Sc5SbTe5 (C2/m) by DFT (r2SCAN) -> volume 27.4 Å³ per atom